First-principles data

| crystal | space group | case | theory | remark | result |
|---|---|---|---|---|---|
| Sr2TiRuO6 | I4/m | -2% biaxial strain in the (110) plane | SevenNet-0 (machine-learned potential) | - | ΔE vs. the undeformed cell 9.174 meV/atom; average of the two in-plane principal stresses (tension taken as positive) -6.123 GPa |
| Hf3Nb3C5 | Cm | - | PBE | - | volume 12.9 Å^3/atom |
| Au<sub>4</sub>FN | #215 | - | PET-MAD-S 1.6 (machine-learned potential) | - | lowest optical phonon frequency at Γ (imaginary shown as negative) 13.60 1/cm |
| HfMgO<sub>7</sub>Si<sub>2</sub> | #5 | -1.2% biaxial strain in the (010) plane | PBEsol | doubtful | directionally averaged hole effective mass (harmonic mean) 2.671 m_e |